Computed values

BaAgSn(100) (P4/nmm), 7.3 Å thick layer; r²SCAN; ⟨dNN⟩: 3.007 angstrom; geometric slab thickness excluding atomic radii: 5.147 angstrom; min. internuclear distance: 2.803 angstrom
Hf4ZrC2N3(100) (C2/m), 14.0 Å thick layer; GGA-PBEsol; specific surface energy: 3.1 J m-2
LaAg6Al2 (P4/mmm), neutral La vacancy, 36-atom cell, from the pure elements; HSE (remark: doubtful: it includes the strain energy of another functional's geometry); ΔEf: 4.4 eV
Co20Al3B6 (Fm-3m), O substituting for B, 1 in 6; PBEsol+DMFT; largest screened d-shell local moment in the paramagnetic phase: 0.861 Bohr magnetons; instantaneous d-shell moment (maximum over sites): 1.619 Bohr magnetons
Y2MnGa3(10-10) (P63/mmc), 14.3 Å thick layer; HSE; electronic density of states near the Fermi level (within about 0.2 eV): 0.347 states/eV per atom; spin polarization ratio near the Fermi energy: 29.12 %; maximum local spin moment: 4.202 Bohr magnetons
Mo2Pd3(101) (I4/mmm), 8.1 Å thick layer; DFT-LDA (remark: doubtful: it includes the strain energy of another functional's geometry); specific surface energy: 3.0 J m-2
Zn3S2Te (Imm2), neutral missing Zn atom (next to 3 S and 1 Te), 30-site supercell; DD-r²SCANH (remark: doubtful); M_tot per cell: 0.000 Bohr magnetons
Hf3Co2Zn3(10-10) (P-62m), 11.6 Å thick layer; GGA-PBEsol; electronic density of states near the Fermi level (within about 0.2 eV): 0.744 states/eV per atom
InAlSe2(100) (I4/mcm), 8.1 Å thick layer; GGA-PBEsol; work function φ: 5.1 eV
ZrTiSi4(010) (P-1), 10.0 Å thick layer; HSE (remark: doubtful: it includes the strain energy of another functional's geometry); specific surface energy: 1.8 J m-2
RhNi4Cu15 (P4/mmm); BLYP (remark: doubtful: it includes the strain energy of another functional's geometry); formation energy per atom: 0.1 eV per atom
RuNbO4 (I41md); HSE; maximum local spin moment: 0.695 Bohr magnetons
Na4MoN2S2 (P-1); GGA-PBEsol; calculated VBM–CBM gap: 1.9 eV
Na3TeF (R-3m); r²SCAN; cell parameter a: 6.586 angstrom; lattice constant c: 8.072 angstrom
Ru3PtPd2Si3 (Pm), neutral missing Pt atom, 36-atom supercell, elemental reference states; r²SCAN+rVV10; ΔEf: 1.7 eV
dittmarite-type KH2NiPO5(100), 11.0 Å thick layer; PBEsol+DMFT; largest screened d-shell local moment in the paramagnetic phase: 1.886 Bohr magnetons; instantaneous d-shell moment (maximum over sites): 1.916 Bohr magnetons
WPdNi2Ge2 (P4mm), neutral B interstitial, 24-atom supercell, elemental reference states; OFR2 (remark: doubtful: it includes the strain energy of another functional's geometry); ΔEf: 0.9 eV
chalcopyrite zinc germanium diphosphide, Ge-site B, 1-in-8 replacement; HSE; calculated width of the largest electronic gap close to EF: 1.821 eV; calculated energy separation between the highest filled and lowest empty states: 0.000 eV [measured: undoped ZnGeP2 (I-42d): band gap 2.2 eV]
HfAuIn (F-43m), Au-site Cd, 1-in-16 replacement; MS0 (remark: doubtful: it includes the strain energy of another functional's geometry); ΔE_sub: 2.5 eV
HfNbSn(100) (I4/mmm), 8.0 Å thick layer; r²SCAN+SOC; electronic density of states near the Fermi level (within about 0.2 eV): 1.107 states/eV per atom
YRh2Sn (P63/mmc), Sn-site Sb, 1-in-8 replacement; GGA-PBEsol; ΔE_sub: -0.2 eV
Cs2MgMnCl6 (I4/mmm), Br substituting for Cl, 1 in 18; GW (G0W0@r²SCAN); calculated width of the largest electronic gap close to EF: 5.571 eV; calculated energy separation between the highest filled and lowest empty states: 5.571 eV
Rb2Ag2SeTe (P-6m2), neutral interstitial Rb, 24-site supercell; HSE; calculated width of the largest electronic gap close to EF: 0.483 eV; calculated energy separation between the highest filled and lowest empty states: 0.000 eV
Li2PtO3 (lithium platinate) (C2/m), (010) slab, 9.0 Å thick layer; r²SCAN+rVV10; specific surface energy: 3.3 J m-2
Pt2PdNi6 (P42/mnm); optPBE-vdW; magnetic moment: 0.5 Bohr magnetons per atom
AuCu(110) (Pm-3m), 10.8 Å thick layer; OFR2; electronic density of states near the Fermi level (within about 0.2 eV): 0.339 states/eV per atom
Y5Sc4In4 (I4/m); MACE-MPA-0 (machine-learned potential); formation energy per atom: -0.3 eV per atom
PtS2, sheet; revTPSS; ionization energy: 6.4 eV
MgYPt2P2 (P63/mmc), Y-site Lu, 1-in-6 replacement; BEEF-vdW; electronic density of states near the Fermi level (within about 0.4 eV): 0.358 states/eV per atom
Y2Rh2Au (P4/mbm); TM (remark: doubtful: it includes the strain energy of another functional's geometry); formation energy per atom: -0.7 eV per atom
Na2CdSiSe4 (I-4); OFR2; direction-averaged hole mass mh (harmonic mean): 1.134 m_e
Ba2CaWO6 (barium calcium tungsten oxide) (Fm-3m), (110) slab, 11.8 Å thick layer; r²SCAN; specific surface energy: 1.1 J m-2